Simulation summary

formula & space group & system & theory & remark & ratio of the ideal strength to the shear modulus \\
\hline
AlAs & F$\bar{4}$3m & under (110)[001] shear, all other stress components relaxed & r²SCAN & this method missed its lab check & 0.274 \\